Calculated properties

Crystal; Space group; System; Method; Remark; Result; observed
CsRbCoAs₂; Cmcm; -; GGA-PBE; -; "unit-cell edge length a 6.985 Å; b lattice parameter 16.22 Å; lattice parameter c 5.714 Å"; -
La₂NiCuGe₂; P6̄m2; +1% biaxial strain in the (0001) plane; GGA-PBEsol; -; "unit-cell edge length a 4.202 Å; lattice parameter c 8.291 Å; ρ 7.141 g/cm^3; mean nearest-neighbor separation 2.667 Å; min. Ge–1NN distance 2.426 Å; distance from germanium to the furthest atom in its first coordination sphere 2.426 Å"; -
Sr2Cr3As2O2; I4/mmm; spins ferromagnetic; r²SCAN; -; total magnetic moment per atom 1.00 Bohr magnetons per atom; -
LiCdBN₂; I4̄m2; -; AM05+U; -; "min. optical phonon freq. at Γ (imag. as negative) 154.5 cm^-1; average high-frequency dielectric constant 3.756; zero-frequency electronic refractive index (directional average) 1.938; Δn (n_e − n_o) 0.225"; -
In₃AsSb₂; Cm; -0.8% uniaxial strain along [010]; GGA-PBEsol; -; DOS near E_F (about ±0.2 eV) 0.404 states/eV per atom; -
ZrRuCoGa; F-43m; -; GGA-PBEsol; -; "ν (Hill average) 0.305; v_L (polycrystal) 5.874 km s⁻¹; aggregate shear-wave velocity V_S 3.111 km s⁻¹; Debye temperature (elastic) 426.8 K"; -
Rh₆PtCu; C2/m; -; r²SCAN; -; atomic volume 13.7 Å³/atom; -
VNi₃Si₂; P6̄m2; -; PET-OMat-S (machine-learned potential); without LO-TO splitting; highest phonon wavenumber at q = 0 (without LO–TO splitting) 415 cm^-1; -
Ir7Sn; Fm-3m; -; PET-OMat-S (machine-learned potential); -; min. optical phonon freq. at Γ (imag. as negative) 85.56 cm^-1; -
C₂H₈ClN₅O; P1̄; -3% uniaxial strain along [001]; r2SCAN+D3(BJ); -; "distance from nitrogen to the furthest atom in its first coordination sphere 1.389 Å; average transverse strain 1.509 %"; -
HgZn3S2Se2; R3m; +1% biaxial strain in the (0001) plane; GGA-PBEsol; -; "strain energy 1.492 meV per atom; average in-plane stress (tensile positive) 1.131 GPa"; -
La2Mn2O5; Pbam; -; r²SCAN; -; formation energy per atom -2.90 eV/atom; -
Cu₂AlBS₄; Aem2; -; TASK; doubtful; hole eff. mass (directional harmonic avg.) 0.952 mₑ; -
InN; F-43m; -; r2SCAN+D3(BJ); -; formation energy per atom -0.12 eV/atom; InN (P63mc): formation enthalpy -4.8 kcal/mol (298 K)
In₄Al₂Sb₃As₃; P4̄m2; on the lattice of In4Ga2Sb3As3; BLYP; -; calculated energy band gap 0.00 eV; -
Cu2CdGeTe4; I-42m; -; r²SCAN; -; calculated energy band gap 0.15 eV; -